First-principles data

| crystal | symmetry | system | functional | remark | result | experimental value |
|---|---|---|---|---|---|---|
| 4H-NbSe2 | - | Zr_Nb defect (site 3 of 3), 1 in 12 | rVV10 | - | density of states within about 0.4 eV of the Fermi level 0.749 states/eV per atom | - |
| Sc5SiSe4 | #87 | (100) face, 17.1 Å film | optB88-vdW | - | work function 3.39 eV | - |
| Nb6RuAu | Pm-3 | Ag substituting for Au, 1 in 4 | r2SCAN | - | lattice constant a 5.179 Å; mean distance from the doped site to its 12 nearest neighbours 2.910 Å; change in volume per atom 0.011 % | - |
| TaHf2Se6 | #12 | atomically thin sheet, 2 layers | HSE06+D3(BJ) | - | density of states within about 0.2 eV of the Fermi level 0.257 states/eV per atom | - |
| 1T-TiS2 | P-3m1 | Se substituting for S, 1 in 18 | mBEEF | doubtful: it includes the strain energy of another functional's geometry | substitution energy 0.39 eV | - |
| Sb2AsS2 | #12 | Ru_S defect (3-fold site), 1 in 12 | HSE06 | doubtful: it includes the strain energy of another functional's geometry | substitution energy 2.25 eV | - |
| Pt2Mo | #71 | (100) face, 5.5 Å film | r2SCAN | - | mean distance to the nearest neighbour 2.562 Å; distance between the film's outermost nuclei 4.042 Å; shortest distance between two atoms 2.500 Å | - |
| AuAgCs2Cl2Br4 | #139 | S_Cl defect, 1 in 8 | r2SCAN | - | net spin moment of the cell 1 μB; largest spin moment on one atom 0.631 μB | - |
| NiAgTe2 | #166 | Mg_Ag defect, 1 in 7 | HSE06 | - | density of states within about 0.4 eV of the Fermi level 0.461 states/eV per atom | - |
| RuCrP2 | Pmc21 | (110) surface, 8.1 Å film | HSE06 | - | density of states within about 0.2 eV of the Fermi level 0.113 states/eV per atom; spin polarisation near the Fermi level 15.19 %; largest spin moment on one atom 3.239 μB | - |
| PtSbTe | #198 | - | HSEsol | - | density of states within about 0.4 eV of the Fermi level 0.382 states/eV per atom | - |
| GaIr2CaSi | - | (100)-cut slab, about 8 Å thick (on the ordered crystal's own axes), with Sr for the outermost Ca | r2SCAN | - | work function 3.79 eV | - |
| antifluorite Li2O | - | (110) face, 4.9 Å film | PBEsol | - | ionization energy 4.78 eV | - |
| MoCs2O2S2 | #15 | (001) face, 4.4 Å film | r2SCAN | - | ionization energy 5.57 eV | - |
| Au2BaSiSe4 | #23 | Sb_Si defect, 1 in 4 | r2SCAN | doubtful: a missing or small moment may come from starting with too little spin, or none | substitution energy 1.80 eV | - |
| GaTa4Te3SeS4 | #160 | - | PBEsol | - | density of states within about 0.4 eV of the Fermi level 0.473 states/eV per atom; highest zone-centre vibration of the computed cell 393.1 cm⁻¹ | - |
| scheelite-type LuVO4 | I41/a | - | BEEF-vdW | - | computed widest gap near the Fermi level 2.568 eV; computed gap between filled and empty levels 2.568 eV | LuVO4 (I41/amd): band gap 3.8 eV (single crystal) |
| InCoLa5 | #123 | - | r2SCAN | - | density of states within about 0.4 eV of the Fermi level 1.081 states/eV per atom | - |
| AlCo2Zr2 | #71 | (010) face, 10.4 Å film | r2SCAN+rVV10 | - | computed band gap 0.00 eV | - |
| In7Mg | #225 | Cd_Mg defect, 1 in 4 | PET-OMAD-S (machine-learned potential) | - | substitution energy 0.31 eV | - |
| AlBa2 | #139 | - | r2SCAN | - | lattice constant a 4.259 Å; lattice constant c 15.05 Å | - |
| Hf2TiN3 | P21/m | S substituting for N (next to 5 Hf and 1 Ti), 1 in 12 | MS-PBEl | - | density of states within about 0.4 eV of the Fermi level 0.349 states/eV per atom | - |
| AgCNS | #58 | Cu_Ag defect, 1 in 8 | LDA | doubtful: it includes the strain energy of another functional's geometry | substitution energy -0.35 eV | - |
| Ga2ZnSr | #63 | - | r2SCAN+SOC | doubtful: it includes the strain energy of another functional's geometry | formation energy -0.36 eV per atom | - |
| δ-SnAu | #194 | Pd_Sn defect, 25% Pd | r2SCAN | - | density of states within about 0.4 eV of the Fermi level 0.443 states/eV per atom | - |
| Ni3Mg5O8 | #166 | neutral V_Mg defect (site 2 of 3), 32-atom cell | DD-r2SCANH | doubtful: the moment doesn't fit the electron count, so bands are partly filled on this k-mesh | computed widest gap near the Fermi level 4.256 eV; computed gap between filled and empty levels 0.000 eV; net spin moment of the cell 11.5 μB; largest spin moment on one atom 1.696 μB | - |
| Ag3Ca3AsSb2 | #189 | (10-10) face, 6.3 Å film | HSEsol | doubtful: it includes the strain energy of another functional's geometry | surface energy 0.97 J/m² | - |
| SnPbSSe | #8 | (010) face, 6.3 Å film | HSE06 | - | mean distance to the nearest neighbour 2.584 Å; distance between the film's outermost nuclei 4.049 Å; shortest distance between two atoms 2.339 Å | - |
| NiVGe | #11 | (001) face, 13.4 Å film | PBEsol | - | density of states within about 0.2 eV of the Fermi level 0.762 states/eV per atom | - |
| MoWTa2Se8 | #1 | Sb_Se defect (site 7 of 8), 1 in 16 | rVV10 | - | density of states within about 0.4 eV of the Fermi level 0.551 states/eV per atom | - |
| Nb5S2 | #139 | (110) face, 4.7 Å film | SCAN+rVV10 | - | density of states within about 0.2 eV of the Fermi level 0.993 states/eV per atom | - |
| GaAl5P4As2 | #8 | - | PBEsol | doubtful | electron effective mass 0.32 electron masses | - |